Relaxed structures from a DFT study of Ca on Ga's site next to Sc on Ga's site in GaN (P63mc)

They can include metastable forms, forms that only their symmetry keeps from distorting, and reference structures, such as a clean host or a free molecule. Many lattices were held, and may come from another functional. Learned potentials proposed many of the starting structures, and made any amorphous part.

A supercell with the defect (1 Ca, 76 Ga, 78 N and 1 Sc atoms, net moment 1 μB), relaxed in HSE06:
156
Lattice="11.1438 -2.7574 5.1846 -1.592 -8.2721 10.3692 6.3679 -5.5148 -10.3692" pbc="T T T"
N 7.958 -6.563 -8.453
Ga 6.36 -7.385 -7.777
N 6.361 -7.35 -5.827
N 9.537 -7.362 -5.828
N 12.681 -7.367 -5.837
N 4.752 -4.608 -5.791
Ga 6.378 -9.186 -5.193
Ga 4.771 -6.44 -5.171
Ga 7.951 -6.443 -5.162
Ga 11.102 -6.427 -5.184
N 6.392 -9.179 -3.255
N 9.56 -9.19 -3.234
N 12.733 -9.191 -3.233
N 15.911 -9.197 -3.226
N 4.779 -6.442 -3.222
N 7.961 -6.441 -3.216
N 11.132 -6.433 -3.234
N 3.183 -3.683 -3.226
N 6.359 -3.675 -3.224
Ga 7.965 -10.105 -2.596
Ga 11.142 -10.114 -2.591
Ga 14.316 -10.116 -2.585
Ga 4.785 -10.036 -2.602
Ga 6.372 -7.353 -2.578
Ga 9.548 -7.356 -2.585
Ga 12.71 -7.358 -2.582
Ga 15.884 -7.346 -2.554
Ga 4.777 -4.602 -2.591
Ga 7.956 -4.595 -2.609
N 6.572 -12.983 -0.67
N 4.777 -9.854 -0.714
N 7.967 -4.587 -0.65
N 7.969 -10.098 -0.648
N 11.151 -10.107 -0.639
N 14.326 -10.109 -0.64
N 12.732 -7.353 -0.636
N 3.155 -7.296 -0.637
N 6.398 -7.312 -0.633
N 9.561 -7.348 -0.635
N 4.79 -4.607 -0.639
N 11.154 -4.6 -0.643
N 3.225 -1.892 -0.65
Ca 4.671 -11.973 -0.154
Ga 8.033 -11.946 -0.022
Ga 11.175 -11.943 0.002
Ga 14.332 -11.944 -0.008
Ga 6.382 -9.152 -0.003
Ga 9.558 -9.186 0
Ga 12.737 -9.188 0.004
Ga 3.186 -9.124 0.001
Ga 4.784 -6.438 -0.004
Ga 7.976 -6.417 -0.003
Ga 11.146 -6.434 0.003
Ga 14.319 -6.434 0.012
Ga 3.202 -3.704 -0.001
Ga 6.373 -3.679 -0.012
Ga 9.558 -3.688 -0.032
Ga 1.643 -0.978 -0.02
N 9.542 -14.703 1.948
N 8.075 -11.885 1.918
N 14.321 -11.933 1.933
N 6.369 -3.679 1.949
N 9.546 -3.707 1.922
N 11.179 -11.941 1.957
N 3.168 -9.166 1.956
N 6.372 -9.195 1.958
N 9.572 -9.166 1.953
N 12.737 -9.182 1.954
N 1.58 -6.43 1.96
N 4.781 -6.445 1.953
N 7.962 -6.438 1.953
N 11.148 -6.429 1.955
N 3.198 -3.71 1.952
N 4.687 -11.914 2.085
Sc 6.383 -12.873 2.571
Ga 9.591 -12.856 2.587
Ga 12.754 -12.86 2.588
Ga 4.754 -10.094 2.608
Ga 7.985 -10.085 2.586
Ga 11.15 -10.102 2.59
Ga 14.324 -10.1 2.599
Ga 6.37 -7.364 2.589
Ga 3.178 -7.34 2.593
Ga 9.558 -7.343 2.592
Ga 12.735 -7.349 2.596
Ga 1.591 -4.597 2.589
Ga 4.784 -4.614 2.589
Ga 7.95 -4.61 2.578
Ga 11.148 -4.596 2.579
Ga 3.19 -1.879 2.584
Ga 6.348 -1.841 2.573
N 13.954 -15.835 4.412
N 9.559 -12.864 4.55
N 12.745 -12.864 4.55
N 1.595 -10.113 4.547
N 7.961 -10.108 4.549
N 11.139 -10.104 4.547
N 6.36 -7.365 4.546
N 9.55 -7.354 4.548
N 3.181 -7.35 4.545
N 12.728 -7.339 4.549
N 1.594 -4.593 4.538
N 4.769 -4.605 4.542
N 7.921 -4.635 4.537
N 11.135 -4.593 4.535
N 6.377 -12.871 4.647
N 4.77 -10.095 4.571
Ga 12.602 -14.668 5.219
Ga 4.764 -11.945 5.184
Ga 7.968 -11.939 5.21
Ga 11.143 -11.933 5.188
Ga 3.181 -9.185 5.191
Ga 6.365 -9.2 5.192
Ga 9.548 -9.192 5.189
Ga 12.718 -9.169 5.192
Ga 7.946 -6.471 5.19
Ga 1.598 -6.428 5.181
Ga 4.773 -6.441 5.181
Ga 11.142 -6.439 5.188
Ga 9.516 -3.8 5.216
Ga 3.182 -3.682 5.184
Ga 6.346 -3.688 5.186
N 12.698 -14.703 7.145
N 11.143 -11.944 7.141
N 3.182 -9.188 7.14
N 6.372 -9.195 7.149
N 9.548 -9.197 7.144
N 11.126 -6.458 7.14
N 1.611 -6.424 7.125
N 4.784 -6.432 7.13
N 7.961 -6.438 7.141
N 7.969 -11.941 7.162
Ga 9.556 -12.869 7.777
Ga 12.737 -12.857 7.781
Ga 1.602 -10.122 7.776
Ga 4.772 -10.113 7.772
Ga 7.963 -10.107 7.793
Ga 11.139 -10.108 7.787
Ga 0.063 -7.383 7.792
Ga 3.198 -7.352 7.775
Ga 6.367 -7.354 7.772
Ga 9.545 -7.368 7.787
N 4.781 -10.115 9.725
N 11.142 -10.107 9.747
N 3.253 -7.357 9.719
N 9.559 -7.359 9.746
N 6.387 -7.349 9.719
N 7.972 -10.102 9.756
Ga 6.358 -9.181 10.341
Ga 11.149 -11.953 10.366
Ga 3.19 -9.191 10.356
Ga 9.563 -9.187 10.404
N 11.149 -11.965 12.312
N 6.339 -9.179 12.295
N 9.551 -9.194 12.407
Ga 7.909 -10.14 12.83
